Calculations on Ti2SrSb2O (No. 123) with DFT-r2SCAN yield a largest spin moment within a sphere of 0.47 μB.

Calculations on Co4Sr3Ge4 (No. 217) with DFT-r2SCAN yield a largest spin moment within a sphere of 1.34 μB and a best other order less best altermagnet of -68 meV per magnetic atom.

Calculations on LaFeP (P4/nmm) with r2SCAN+rVV10 yield a largest spin moment within a sphere of 0.87 μB.

Calculations on Zr2CoSb (P21/m) with DFT-r2SCAN yield a largest spin moment within a sphere of 1.22 μB.